Simulation summary

r2SCAN+rVV10 run on Cu (001) bonded to YVO4 (110) (zircon structure) finished: spacing = 1.72 Å
r2SCAN+rVV10 run on Immm V3B4(110) on Fm-3m Pt(110) finished: work of separation = 4.68 J/m², shortest distance across = 1.99 Å, contact potential = -0.61 eV
r2SCAN with HSE06 band edges run on VB on Si(111) (remark: this method failed its lab check) finished: electron barrier = 0.58 eV, hole barrier = 0.54 eV
r2SCAN with HSE06 band edges run on Tl/3C-SiC (110) (remark: this method failed its lab check) finished: electron barrier = 0.75 eV, hole barrier = 1.47 eV
r2SCAN with HSE06 band edges run on Ni2Si/Si (111), with Bi segregated at the interface (remark: this method failed its lab check) finished: electron barrier = 0.00 eV, hole barrier = 1.12 eV
r2SCAN+rVV10 with HSE06 band edges run on Amm2 KNbO3(100) on I-4 Cu2ZnSnSe4(100) finished: valence offset (film less substrate) = -2.71 eV, conduction offset (film less substrate) = -0.19 eV
r2SCAN with HSE06 band edges run on Hf5Ga3/Ga2AsSb (001) (remark: this method failed its lab check) finished: electron barrier = 0.09 eV, hole barrier = 0.32 eV
r2SCAN run on CuZn/c-BN (001) finished: interface energy = 4.80 J/m²
r2SCAN+rVV10 with HSE06 band edges run on CuAlTe2 (110)/AlInAs2 (100) [zincblende (110)] heterostructure (remark: not checked against measurements) finished: valence offset (film less substrate) = 0.11 eV, conduction offset (film less substrate) = 0.82 eV
r2SCAN with HSE06 band edges run on V2Ga5 on InAlAs2(110) (remark: this method failed its lab check) finished: electron barrier = 0.32 eV, hole barrier = 1.04 eV
r2SCAN+rVV10 run on LuNiSb (110) with a WTe2 (001) overlayer (remark: this method failed a lab check: work of separation) finished: work of separation = 0.87 J/m²
r2SCAN+rVV10 run on Rh (110) with a cubic LaAlO3 (110) (distorted by relaxation) overlayer (remark: this method missed its lab check) finished: electronic permittivity of the film along the normal = 4.47